Calculated properties

1. SrPdPt2O6 (No. 65): MACE-MPA-0 (machine-learned potential) lowest Γ-point phonon frequency excluding acoustic modes (imaginary reported as negative) 99.70 1/cm
2. Ba2Mg2Al5Ga (No. 21): HSE06 hybrid DFT ΔE_f -0.25 eV/atom
3. CaNi3ZnAl (No. 10), uniaxial [100] strain of -1%: DFT (PBEsol) electronic density of states near the Fermi level (within about 0.2 eV) 0.562 states/eV per atom, E(ε) − E(0) 0.656 meV/atom, σ_uniaxial (tensile > 0) -1.442 GPa
4. ScV5 (No. 65): HSE03+SOC atomic volume 14.7 A^3/atom
5. KYTe2 (No. 164): SG4 lowest Γ-point phonon frequency excluding acoustic modes (imaginary reported as negative) 81.56 1/cm, average electronic part of the relative permittivity 6.923, polarization-averaged long-wavelength refractive index 2.631
6. LaAlSn (No. 187): HSE06 hybrid DFT electronic density of states near the Fermi level (within about 0.2 eV) 0.141 states/eV per atom
7. NaCoF6 (No. 148): HSE06 hybrid DFT highest spin moment of any atom 1.705 Bohr magnetons
8. Ag2HgSiS2Se2 (Fmm2): r2SCAN meta-GGA CBM effective mass 0.13 m0
9. InSbTe2 (No. 123): HSE06 hybrid DFT (remark: doubtful) ΔE_f -0.18 eV/atom
10. Li2ZnSiS2Se2 (No. 5): r2SCAN meta-GGA reciprocal of the direction-averaged inverse hole effective mass 1.145 m0
11. MoW2B6 (No. 166): PET-MAD-S 1.6 (machine-learned potential) ΔE_f -0.14 eV/atom
12. AlB2-type ScB2 (No. 191), +1.6% biaxial strain in (0001), no Poisson relaxation: HSE06 hybrid DFT electronic density of states near the Fermi level (within about 0.2 eV) 0.218 states/eV per atom, mean magnitude of the group velocity on the Fermi surface 7.405 10⁵ m/s, E(ε) − E(0) 8.992 meV/atom, average in-plane normal stress (+ tensile, − compressive) 8.739 GPa